- amorphous phase of InGaZnO4 (270 K/ps quench), O atom (neighbours Ga at 1.83 Å (which has 3 O), In at 2.17 Å (6 O), In at 2.21 Å (5 O), In at 2.21 Å (6 O); 2.88 Å from the defect) at an O vacancy (charge +1; the missing O was bonded to 1 In, 1 Ga and 1 Zn; nearest metals Zn at 1.7 Å, Ga at 2.1 Å, In at 2.5 Å, Ga at 3.2 Å and Ga at 3.5 Å): r2SCAN (remark: a learned potential made the glass; this form is never the stable one in HSE06) net s spin on the atom (in its PAW sphere) 0.006 electrons, net p spin on the atom (in its PAW sphere) 0.060 electrons